oxygen-vacancy–fluorine complex near the interface of m-HfO2(001) grown on a-SiO2, 0.2 Å into the monoclinic HfO2 from interface 1 by HSE06 (remark: one site in one model; the defect moves or rebonds away from this site; this method missed its lab check) → isotropic Si-29 hyperfine coupling constant of the atom with the largest spin density, charge state 0 -1240.9 MHz
single Si vacancy in the near-interface region of SiO2 on (111)-oriented Si, 7.8 Å into the Si from interface 2, at a site bonded to 4 Si by HSE06 (remark: one site in one model; this method missed its lab check) → isotropic Si-29 hyperfine coupling constant of the atom with the largest spin density, charge state +1 -266.8 MHz
germanium vacancy close to the interface between SiO2 and Si0.5Ge0.5(001) strained to the Si lattice constant, 9.0 Å into the Si0.5Ge0.5 from interface 2, at a site bonded to 2 Ge + 2 Si by HSE06 (remark: one site in one model; this method missed its lab check) → isotropic Si-29 hyperfine coupling constant of the atom with the largest spin density, charge state -1 -438.4 MHz
a C vacancy near the interface of SiO2 on 4H-SiC(1-100), 5.6 Å into the 4H-SiC from interface 2, at a site bonded to 4 Si by HSE06 (remark: one site in one model; this method missed its lab check) → isotropic Si-29 hyperfine coupling constant of the atom with the largest spin density, charge state -1 -313.7 MHz
an N vacancy with added F near the interface of Si2N2O on Si(001), 0.2 Å into the Si from interface 1 by HSE06 (remark: one site in one model; this method missed its lab check) → isotropic Si-29 hyperfine coupling constant of the atom with the largest spin density, charge state +1 -120.5 MHz
Si vacancy near the interface of nitrided SiO2 on Si0.75Ge0.25(110) strained to Si, 8.5 Å into the Si0.75Ge0.25 from interface 1, at a site bonded to 3 Ge + 1 Si by HSE06 (remark: one site in one model; this method missed its lab check) → isotropic Si-29 hyperfine coupling constant of the atom with the largest spin density, charge state -3 -525.8 MHz
an N vacancy with added 2 H near the interface of Si3N4 on Si(001), 3.7 Å into the amorphous Si3N4 from interface 1 by HSE06 (remark: one site in one model; this method missed its lab check) → isotropic Si-29 hyperfine coupling constant of the atom with the largest spin density, charge state 0 -698.6 MHz
Si vacancy with added H near the interface of pseudomorphic Si0.5Ge0.5 on Si(001), 3.4 Å into the Si from interface 1 by HSE06 (remark: one site in one model; this method missed its lab check) → isotropic Si-29 hyperfine coupling constant of the atom with the largest spin density, charge state -2 -499.8 MHz
an O vacancy near the interface of ZrO2/SiO2 on Si(001), 2.3 Å into the amorphous SiO2 from interface 3, the second interface of SiO2 with ZrO2, at a site bonded to 2 Si by HSE06 (remark: one site in one model; this method missed its lab check) → isotropic Si-29 hyperfine coupling constant of the atom with the largest spin density, charge state +1 -1104.7 MHz
an O vacancy near the interface of SiO2 on the polar faces of Al0.25Ga0.75N, 4.7 Å into the amorphous SiO2 from interface 2, the N face, (000-1), of Al0.25Ga0.75N against SiO2, at a site bonded to 2 Si by HSE06 (remark: one site in one model; its rebonding leaves an atom further out short of a bond; this method missed its lab check) → isotropic Si-29 hyperfine coupling constant of the atom with the largest spin density, charge state +1 -1038.7 MHz